DFT results

Crystal & Space group & System & Theory & Remark & Result \\
\hline
reaction 3 RhCp(CO)2(g) + 4/3 Si3H8(g) → Rh3Si4(s) + 3 CpH(g) + 6 CO(g) + 23/6 H2(g) & - & - & CCSD(T) with measured sublimation enthalpies and rev-vdW-DF2's formation energy of the solid & - & Δ$_r$H(298 K) -4.16 eV \\
gaseous InF2Cl & - & name: chlorodifluoroindium & CCSD(T)//ωB97X-D3(BJ) & not checked against measurements & ionisation energy (vertical) 12.57 eV; adiabatic ionization potential 11.77 eV; vertical electron affinity (VEA) 1.28 eV; adiabatic electron affinity EA_ad 2.42 eV; vertical detachment energy (VDE) of the anion 3.54 eV \\
SiO$_2$-covered 4H-SiC(11-20) & - & C dangling bond (backed by three Si) (charge 0; spin moment 1 μB; 0.9 Å into the 4H-SiC from the interface; nearest its centre are C at 0.0 Å, Si at 1.9 Å and Si at 1.9 Å) in a stack & PBEsol on HSE06 geometries & atoms' shifts narrowly missed their lab check; one small model of the interface & defect-induced initial-state C 1s core-level shift for one atom 0.0 Å from the defect center 0.55 eV; defect-induced Si 2p XPS binding energy shift in the initial-state approximation, averaged over the 2 atoms forming the lower-valued of 2 sets located 1.9 Å from the center of the defect -0.05 eV; initial-state Si 2p core-level shift (CLS) in binding energy due to the defect for a single atom at 1.9 Å from its centre (higher in value of 2 inequivalent sites there) 0.01 eV; mean initial-state C 1s core-level shift (CLS) in binding energy due to the defect for 3 atoms at 2.9 Å from its centre 0.06 eV; defect-induced initial-state O 1s core-level shift for one atom 2.9 Å from the defect center 0.01 eV; mean initial-state O 1s core-level shift (CLS) in binding energy due to the defect for 2 atoms at 3.0 Å from its centre 0.00 eV \\
fourth transition state in the aqueous cleavage of the Si-O bond of SiF3-OAs(OH)2 (a cluster model of arsenic-doped oxide) by acid hydrolysis with H3O⁺ & - & 3 further explicit waters, etchant at 1 mol/L, associative path; at this point: Si-O breaks & B3LYP-D4/C-PCM & - & Si–O(leaving group) distance 2.185 Å; magnitude of the unstable-mode frequency 154 cm^-1 \\
h-boron nitride & P6$_3$/mmc & O-on-N substitution (O$_\text{N}$), at the measured lattice, charge 0, spin 1/2, about Cs symmetry, nucleus: B with 2 N at 1.47 Å and 1 O at 1.61 Å, with the most spin & PBEsol on HSE06 geometries & - & ¹¹B Fermi contact term A$_{iso}$ 294 MHz; dipolar hyperfine coupling T of ¹¹B (A∥ = a$_{iso}$ + 2T) 31.6 MHz; nuclear quadrupole coupling constant of ¹¹B 2.47 MHz; ∫(ρ↑ − ρ↓) dV over the atom's Voronoi cell 0.541 electrons \\
clean RuAl(110) slab & - & C atom (in C2H6FSi; bonded to 3 H and Si; one of 2 alike) of reacted SiMe3F (split into C2H6FSi (on Ru) and CH3 (on Ru)), θ = 1.00 nm⁻² & r2SCAN ΔSCF on r2SCAN+rVV10 geometries & not checked against measurements; other products may be lower & core-level C 1s binding-energy shift (relative to C bonded to 3 H and Si in gaseous SiMe3F, after adding the adsorbate-free surface's work function) -1.72 eV; initial-state part of the C 1s shift (relative to C bonded to 3 H and Si in gaseous SiMe3F, after adding the adsorbate-free surface's work function) 0.31 eV; final-state (screening) part of the C 1s shift (relative to C bonded to 3 H and Si in gaseous SiMe3F, after adding the adsorbate-free surface's work function) -2.03 eV \\
clean molybdenum (110) surface & - & H2 adsorbed, cell footprint 1.12 nm², gas pressure set to 10 Pa & transition-state theory on rev-vdW-DF2//r2SCAN+rVV10 & this method missed its lab check on desorption & log10(equilibrium coverage) of the molecularly adsorbed species at 250 °C, as a fraction of sites and with reactions neglected -5.9 \\
B interstitial inside the layer of free-standing monolayer 2H-MoS$_2$ & - & - & HSE06 & the same atoms are lower as another defect; such values missed their lab check & transition level ε(0/+) measured from the VBM 1.18 eV; transition level ε(0/+) measured down from the CBM 1.04 eV; defect level ε(+1/0) with respect to the vacuum level -5.20 eV; transition level ε(−/0) measured from the VBM 1.67 eV; transition level ε(−/0) measured down from the CBM 0.55 eV; defect level ε(0/-1) with respect to the vacuum level -4.71 eV \\
HfO$_2$(-111) (monoclinic, hydroxylated, 2.3 terminal OH nm⁻² + 2.3 bridging OH nm⁻²) & - & surface O atom (bonded to H, and to C of the adsorbate; 2.1 Å above the adsorbate-free surface's top heavy atom) beside reacted CO2 (turned into CHO3 (with OH from the slab, on Hf)), θ = 0.76 nm⁻² & r2SCAN on r2SCAN+rVV10 geometries & other products may be lower & Bader effective charge of oxygen in the ground state -1.17 e; Bader charge on O in the core-hole state, including the charge of the hole -0.71 e \\
surface reaction Ta(CH$_3$CH(CH$_2$)CH$_3$)(CH$_3$)$_3$Cl(ads) → Ta(CH$_3$)$_3$Cl(ads) + CH$_3$CH(CH$_2$)CH$_3$(ads) on Al-terminated Al$_3$Ta(110) & - & - & RPBE//rev-vdW-DF2 & - & activation energy (E$_a$) relative to the adsorbed reactant state 0.40 eV \\
hydrogenated amorphous silicon carbon nitride (SiCN:H) with 39 at.% H (model composition Si$_{36}$N$_{22}$C$_{28}$H$_{54}$) & - & one HCl molecule, site: one cell's bottleneck, ring: 13 Si, 10 C, 3 N, center to nearest atom of undisturbed glass: 1.73 Å, shortest contact: H–H 1.98 Å & rev-vdW-DF2 on r2SCAN+rVV10 geometries & not checked against measurements; the glass is a bond-switching model; for the intact gas, which may also react with the glass & E$_{TS}$ − E$_{gas}$ for permeation (TS: highest point of the easiest path through the glass, gas: free-gas reference state) 0.76 eV; percolation barrier for diffusion through the glass, measured from the deepest site 1.36 eV \\
H-terminated Ge(111) (one H per surface Ge atom) & - & band of the Ge-H stretch of GeH bonded to three Ge (one mode per cell) at the reacting site before the step Ge-H* + HfCl4 → Ge-HfCl3* + HCl, cell area 1.2 nm² & PBEsol & - & ⟨d⟩ of the stretching bonds 1.553 Å \\
Fe + Ba system (two neutral atoms in free space) & - & lowest state found, referenced to the free atoms & scalar-relativistic MP2 & not checked against measurements & interatomic potential at 0.9 Å 240.8 eV; interatomic potential at 1 Å 144.0 eV; interatomic potential at 1.1 Å 87.16 eV; interatomic potential at 1.2 Å 52.50 eV \\
dissociation of adsorbed cyclo[C(CH$_2$CH$_3$)CHCH(O)CHCH] into adsorbed EtCp and adsorbed O on the Ru(10-11) surface & - & - & optB88-vdW//rev-vdW-DF2 & the same calculation in rev-vdW-DF2 missed its lab check & activation energy (E$_a$) relative to the adsorbed reactant state 0.47 eV \\
CH$_3$C(CH$_2$)CH$_3$ on Cu(111) & - & - & r2SCAN+rVV10//rev-vdW-DF2 & the same calculation in rev-vdW-DF2 missed its lab check & adsorption energy (negative values indicate binding) -0.72 eV; formation energy (reference species: CH$_4$(g), H$_2$(g)) 2.98 eV \\
amorphous Al2O3 with 7.2 F per nm² & - & reaction Al* + F* + Zn(C2H5)2(g) → Al(C2H5)* + ZnF(C2H5)(g) at a top Al atom (originally bonded to 2 O and 2 F), 1.11 nm² cell & r2SCAN+rVV10 & not checked against measurements; one patch of a glass that a learned potential made; the surface is metastable, as it has a lower form & ligand uptake energy (negative = exothermic) 0.65 eV \\